Q: What does r2SCAN+rVV10 give for tetragonal BePb$_{4}$SSe$_{4}$ in #107?
A: The m$_{h}$* (harmonic average over directions) is 0.406 m₀.

Q: What does optB88-vdW give for hexagonal AlGa$_{3}$B$_{4}$N$_{4}$P$_{4}$ in #187 ((0001) plane strained biaxially by +1%)?
A: The m$_{h}$* (harmonic average over directions) is 0.262 m₀.

Q: What does GGA-PBE give for K2NiF4-type Sr$_{2}$SnO$_{4}$ in #139 ((100) plane strained biaxially by +1.2%)?
A: The m$_{h}$* (harmonic average over directions) is 1.422 m₀, the energy relative to the unstrained structure is 3.225 meV per atom and the average in-plane stress (tensile positive) is 2.696 GPa.

Task: estimate the rVV10 result for GeScInS4 in R3m (remark: doubtful: the gap is so narrow that the bands may be inverted).
Answer: m$_{h}$* (harmonic average over directions) 0.689 m₀

Task: estimate the GGA-PBE result for monoclinic B$_{4}$AlSbAs$_{4}$ in #8 ([010]–[001] shear strain: +1.5%).
Answer: m$_{h}$* (harmonic average over directions) 0.239 m₀, energy relative to the unstrained structure 1.160 meV per atom and shearing stress 1.495 GPa

Q: What does PBE+D3(BJ) give for AuScBr4 in C2/m?
A: The m$_{h}$* (harmonic average over directions) is 1.035 m₀.

Task: estimate the GGA-PBE result for tetragonal ScIn$_{2}$AlN$_{4}$ in #99.
Answer: m$_{h}$* (harmonic average over directions) 0.666 m₀

Task: estimate the GGA-PBE result for rhombohedral MnNiC$_{2}$O$_{6}$ in #148 (remark: doubtful).
Answer: m$_{h}$* (harmonic average over directions) 3.461 m₀

Q: What does PW91 give for Mg3CdHg2Te6 in Pm?
A: The m$_{h}$* (harmonic average over directions) is 0.141 m₀.

Task: estimate the LAK result for hexagonal CSiO$_{4}$ in #187 (remark: doubtful).
Answer: m$_{h}$* (harmonic average over directions) 1.908 m₀

Task: estimate the PBE+D3 result for rhombohedral Ga$_{5}$AlN$_{6}$ in #146 (uniaxially strained by +1.6% along [0001]).
Answer: m$_{h}$* (harmonic average over directions) 0.459 m₀

Task: estimate the r²SCAN result for monoclinic TaVO$_{5}$ in #11 (at 6 GPa).
Answer: m$_{h}$* (harmonic average over directions) 2.429 m₀

Task: estimate the r²SCAN result for monoclinic ordered GaP$_{0.375}$As$_{0.625}$ in #3.
Answer: m$_{h}$* (harmonic average over directions) 0.164 m₀

Task: estimate the GGA-PBEsol result for trigonal Ga$_{3}$Al$_{3}$P$_{5}$As in #156 ((0001) plane strained biaxially by +0.5%).
Answer: m$_{h}$* (harmonic average over directions) 0.330 m₀, energy relative to the unstrained structure 0.540 meV per atom and average in-plane stress (tensile positive) 0.930 GPa

Q: What does mBJ give for orthorhombic LiAuS$_{2}$ in #58 (remark: doubtful)?
A: The m$_{h}$* (harmonic average over directions) is 1.790 m₀.

Q: What does r²SCAN give for double perovskite LiSr$_{2}$ReO$_{6}$ in #225 (uniaxially strained by +3% along [111]) (remark: doubtful)?
A: The m$_{h}$* (harmonic average over directions) is 1.649 m₀.